Simulation summary

crystal	case	method	remark	result
Al2O3 on SiO2 (both amorphous)	O atom (bonded to 2 Si at 1.61 to 1.62 Å with an angle of 122°; 3.4 Å from the defect's centre; 1.7 Å into the amorphous SiO2 from the interface) at interstitial H (charge -1; 3.8 Å into the amorphous SiO2 from the interface) in a stack	PBEsol ΔSCF on HSE06 geometries	atoms' shifts narrowly missed their lab check; one small model of the interface; atoms move off their sites; not converged with the cell's size	core-level O 1s binding-energy shift (relative to the same atom without the defect) -0.62 eV; initial-state part of the O 1s shift (relative to the same atom without the defect) -0.61 eV
gas-phase ion-pair formation e⁻ + GaCl(NMe2) → GaCl⁻ + NMe2⁺ (rearranged) + e⁻	-	B2GP-PLYP-D3(BJ)//ωB97X-D3(BJ)	not checked against measurements	thermochemical threshold energy at 0 K 6.48 eV
first transition state for oxidising the Ge-Si bond of the cluster GeH(SiH3)2-SiH3 (modelling SiGe) with ClO⁻ in water	3 further explicit waters, etchant at 1 mol/L, multistep oxidation; at this point: Si-O forms	ωB97M-V/SMD//B3LYP-D4	-	Ge-Si Wiberg bond order (bond to the leaving group) 0.96; intrinsic atomic orbital charge on the central Ge -0.13 e; intrinsic atomic orbital charge on the leaving Si 0.49 e
HfO2/SiO2 gate stack on Si0.75Ge0.25(001) biaxially strained to Si	Si atom (bonded to 3 Si at 2.37 to 2.38 Å; 2.1 Å from the defect's centre; 7.4 Å into the Si0.75Ge0.25 from the Si0.75Ge0.25/SiO2 interface at the channel's lower face) at a Si vacancy (charge -2; 7.3 Å into the Si0.75Ge0.25 from the Si0.75Ge0.25/SiO2 interface at the channel's upper face) in a stack	r²SCAN ΔSCF on HSE06 geometries	atoms' shifts narrowly missed their lab check; one small model of the interface; the alloy is an ordered stand-in; an unsure alignment; the frozen core made Si's shifts 12% too large in test molecules; not converged with the cell's size	core-level Si 2p binding-energy shift (relative to the same atom without the defect) -1.34 eV